First-principles data

BaLaF5 in C2/c, neutral F-site vacancy (V_F) (3-fold site), relative to the pure elements, supercell of 28 atoms / PBEsol / formation energy: 6.36 eV
ZrMoS2Te2 in P3m1, neutral Zr-site vacancy (V_Zr), relative to the pure elements, supercell of 24 atoms / LDA (remark: doubtful: it includes the strain energy of another functional's geometry) / formation energy: 4.11 eV
BaCa3Se4 in P63/mmc, neutral Se vacancy (next to 3 Ba and 3 Ca), 48-atom cell, from the pure elements / LDA (remark: doubtful: it includes the strain energy of another functional's geometry) / formation energy: 5.23 eV
AlB4N5 in I-4, neutral Al-on-B antisite, 30-atom cell, from the pure elements / WC (remark: doubtful: it includes the strain energy of another functional's geometry) / formation energy: 1.90 eV
Au3Ag in Pmm2, neutral Au-on-Ag antisite, 32-atom cell, Ag-rich / HSE06 (remark: doubtful: it includes the strain energy of another functional's geometry) / formation energy: 0.16 eV
W3Ti5Si8 in Pmm2, neutral Ti-site vacancy (V_Ti) (site 3 of 3), relative to the pure elements, supercell of 32 atoms / r²SCAN+D3(BJ) / formation energy: 2.85 eV
ordered Sn0.5Ge0.5 in P21, neutral Ge-site vacancy (V_Ge) (site 1 of 3), 24-atom cell, Sn-rich growth conditions / HSE06 (remark: doubtful: it includes the strain energy of another functional's geometry) / formation energy: 1.99 eV
Nb7Rh in R-3m, neutral Nb vacancy (site 3 of 3), 32-atom cell, Rh-rich / r²SCAN / formation energy: 3.25 eV
Sr3PtPd8 in C2/m, neutral Sr interstitial (Sr_i), relative to the pure elements, supercell of 36 atoms / PBEsol / formation energy: 1.75 eV
Hg2Zn2S3Se in Pm, neutral S-site vacancy (V_S) (site 2 of 3), relative to the pure elements, supercell of 32 atoms / HSE06 (remark: doubtful: it includes the strain energy of another functional's geometry) / formation energy: 2.24 eV
Ti2Au in I4/mmm, neutral Au vacancy, 27-atom cell, Ti-rich / r²SCAN / formation energy: 0.90 eV
NbSn2S6, neutral S-site vacancy (V_S) (next to 1 Nb and 2 Sn) in a sheet, relative to the pure elements, supercell of 27 atoms / r²SCAN / formation energy: 1.74 eV
SrW4O12 in Im-3m, neutral O-site vacancy (V_O), relative to the pure elements, supercell of 34 atoms / HSE06 (remark: doubtful: it includes the strain energy of another functional's geometry) / formation energy: 5.82 eV
CuGaSn3O8 in Cm, neutral Sn-site vacancy (V_Sn) (site 1 of 2), relative to the pure elements, supercell of 26 atoms / SevenNet-0 (machine-learned potential) / formation energy: 5.11 eV
RuPdGaAl in Pmmm, neutral Pd-site vacancy (V_Pd), relative to the pure elements, supercell of 32 atoms / HSE06 (remark: doubtful: it includes the strain energy of another functional's geometry) / formation energy: 1.86 eV
LiTlCl4 in C2/m, neutral Cl-site vacancy (V_Cl) (next to 2 Li and 1 Tl), relative to the pure elements, supercell of 36 atoms / LDA (remark: doubtful: it includes the strain energy of another functional's geometry) / formation energy: 1.73 eV
TaWMo6 in P4/mmm, neutral Mo-site vacancy (V_Mo) (site 1 of 3), relative to the pure elements, supercell of 32 atoms / r²SCAN+SOC (remark: doubtful: it includes the strain energy of another functional's geometry) / formation energy: 4.10 eV
MgHfPt14 in P4/mmm, neutral Pt-site vacancy (V_Pt) (site 4 of 5), relative to the pure elements, supercell of 32 atoms / PBEsol / formation energy: 1.51 eV
RuCo2Ni3Al6 in I4mm, neutral Ni-site vacancy (V_Ni) (site 2 of 3), relative to the pure elements, supercell of 24 atoms / HSE06 (remark: doubtful: it includes the strain energy of another functional's geometry) / formation energy: 1.92 eV
Fe6AlGe in P-6m2, neutral Al-on-Fe antisite (site 2 of 2), 24-atom cell, from the pure elements / vdW-DF-cx (remark: doubtful: it includes the strain energy of another functional's geometry) / formation energy: -0.18 eV
Nb12Pd3In in Pmmm, neutral Nb-site vacancy (V_Nb) (site 1 of 5), relative to the pure elements, supercell of 32 atoms / PBEsol / formation energy: 2.67 eV
MoV3Se8 in Pm, neutral B in an interstitial position (B_i), relative to the pure elements, supercell of 24 atoms / SOGGA (remark: doubtful: it includes the strain energy of another functional's geometry) / formation energy: 0.52 eV
Rb5CoTeO2 in P4/mmm, neutral Rb vacancy (13-fold site), 36-atom cell, from the pure elements / PBEsol / formation energy: 1.07 eV
Ga5Al2P7 in Cm, neutral P-on-Al antisite defect (P_Al) (site 1 of 2), relative to the pure elements, supercell of 42 atoms / PET-OMat-S (machine-learned potential) / formation energy: 2.89 eV